DFT results

Crystal; Space group; Case; Theory; Remark; Result
sinoite (disilicon dinitride oxide); -; H–vacancy complex (H_i–V_Si), charge -2, spin 1/2, about C1 symmetry, nucleus: N with 2 Si at 1.62 to 1.63 Å, 3.09 Å from the atom with the most spin; PBEsol on HSE06 geometries; -; "isotropic ¹⁴N hyperfine coupling a 16.0 MHz; axial ¹⁴N hyperfine coupling b (A∥ = a + 2b) 4.21 MHz; quadrupole coupling eQVzz/h of ¹⁴N -1.16 MHz; net spin on the atom (in its Voronoi cell) 0.095 electrons"
zinc-blende gallium monoarsenide; -; vacancy-mediated B diffusion on the Ga sublattice, path: the lowest for long-range travel, charge -3; DFT (PBEsol); -; migration barrier 2.79 eV
disordered RuO2 layer on Ru(0001), with 3.8 OH per nm² (a model of ruthenium's native oxide); -; "reaction Hacac → C5H7O2* + H* (by C-H scission; Hacac = acetylacetone (enol)), 1.57 nm² cell, gas at 10 Pa"; transition-state theory on rev-vdW-DF2//r2SCAN+rVV10; "this method missed its lab check on sticking probabilities; a structure isn't fully relaxed; its electronic state is in doubt; one patch of a glass that a learned potential made; the path was followed in a higher electronic state; the product can fall back, so it assumes a further step that takes 1 s; with estimated vibrations"; "log10 of the net rate per site in s⁻¹, ignoring competing reactions (150 °C) -6.9; log10 of the net rate per site in s⁻¹, ignoring competing reactions (250 °C) -8.4; log10 of the net rate per site in s⁻¹, ignoring competing reactions (350 °C) -9.4; log10 of the net rate per site in s⁻¹, ignoring competing reactions (450 °C) -10.2"
gaseous Ta(SiH3)F4; -; -; ωB97X-D3(BJ); -; dipole moment 0.47 D
gas-phase dissociative ionization e⁻ + SiCl(OMe)3 → Si(OMe)3 + Cl⁺ + 2 e⁻; -; -; r2SCAN-D4//ωB97X-D3(BJ); not checked against measurements; thermochemical threshold energy at 0 K 18.06 eV
hydrogen interstitial in melt-quenched amorphous InGaZnO4 (270 K/ps); -; q = -1, O–H group with O–Ga = 1.91 Å, O–In = 2.31, 2.44 Å, H···O = 1.57 Å to the next O; r2SCAN meta-GGA; "a learned potential made the glass; this method's wavenumbers just missed their lab check"; "harmonic O-H stretch wavenumber 2752 cm-1; O-H bond length 1.016 Å; Bader charge of H 0.62 e"
4H-SiC; P63mc; O on C's site, on the quasi-cubic site of C, net spin 1 μB at charge +1 and 0 μB at charge 0, in a metastable form at charge +1; DD-r2SCAN; such values missed their lab check; emission width at 0 K (hole capture at charge 0) 0.52 eV
interstitial H in the subsurface of Al/Sc-terminated Al3Sc(111); -; most stable subsurface site within 2.15 Å of the surface, 1.1 H per nm²; r2SCAN+rVV10 on rescaled rev-vdW-DF2 geometries; the same calculation in rev-vdW-DF2 missed its lab check on pure metals; "absorption energy (H taken from gaseous ½ H2, negative if exothermic) 0.19 eV; energy relative to H on the surface 0.72 eV"
Ag/Cu(111) surface alloy with 0.25 ML Ag in the top layer; -; -; RPBE; the added element's arrangement is assumed; work function 4.55 eV
elementary step CH3CH* + * → CH3* + CH* on Pt(111); -; -; RPBE//rev-vdW-DF2; not checked against measurements; reaction energy (each species adsorbed separately) -0.34 eV
amorphous SiO2 with one OH group to six Si (modelled as Si36O75H6); -; one NH3 molecule, at one cell's lowest site, centred 1.99 Å from the nearest atom of the undisturbed glass, closest contact N to H 1.57 Å; PBE0-D3(BJ) on r2SCAN+rVV10 geometries; "not checked against measurements; the glass is a bond-switching model"; solution energy (from the free gas, negative if bound) -0.69 eV
a-InGaZnO (In:Ga:Zn = 3:1:1); -; "O atom (bonded to 4 In; 3.08 Å from the defect) at an O vacancy holding one H (charge -1; as H on metal; the missing O was bonded to 3 In; nearest metals In at 1.8 Å, In at 2.0 Å, In at 2.5 Å, Zn at 2.6 Å and In at 3.6 Å)"; HSE06 on r2SCAN geometries; "such values missed their lab check; a learned potential made the glass; metals trap two of the electrons, and in HSE06 such forms are almost never as stable as charge +1"; quadrupole coupling C_Q of ¹⁷O 4.11 MHz
elementary step CH2CHCH2* + * → CH2CHCH* + H* on Ir(211); -; -; harmonic transition-state theory on rev-vdW-DF2; this method missed its lab check on barriers; "log10 of the forward rate constant in s⁻¹ (200 °C) 7.5; log10 of the forward rate constant in s⁻¹ (300 °C) 8.4; log10 of the forward rate constant in s⁻¹ (400 °C) 8.9; log10 of the backward rate constant in s⁻¹ (300 °C, per site at unit coverages) 7.2"
Si replacing Al at the Σ9 (221) symmetric tilt boundary about [1-10] in CsCl-type NiAl; -; one segregated atom for every 0.74 nm² of boundary; r2SCAN meta-GGA; "not checked against measurements; the cut leaves faces that lie above the crystal's plain ones"; "Rice-Wang change in the work of separation per solute atom (negative if embrittling) (solute at its most stable site on either fracture surface) -0.21 eV; change in the work of separation per area (solute at its most stable site on either fracture surface) -0.05 J/m²; free-surface segregation energy from a substitutional site in bulk NiAl (negative if bound) (solute at its most stable site on either fracture surface) -0.63 eV"
the reaction CCN* → C2* + N* on Al-terminated θ-CuAl2(001); -; -; harmonic transition-state theory on r2SCAN+rVV10//rev-vdW-DF2; the same calculation in rev-vdW-DF2 missed its lab check on barriers; "log10 of the forward rate constant in s⁻¹ (200 °C) -5.9; log10 of the forward rate constant in s⁻¹ (300 °C) -2.6; log10 of the forward rate constant in s⁻¹ (400 °C) -0.3; log10 of the backward rate constant in s⁻¹ (300 °C, per site at unit coverages) -3.4"
O2 interstitial in amorphous Ga-Zn oxide with a cation ratio of Ga:Zn = 1:1; -; charge -2, as a peroxide ion, with O bonded to Zn at 1.99 Å, and O bonded to Ga at 1.91 Å, Zn at 2.06 Å; r2SCAN meta-GGA; a learned potential made the glass; "O-O bond length 1.497 Å; highest harmonic wavenumber of the defect's atoms, with the host held 850 cm-1; mean Bader charge of that O -0.72 e"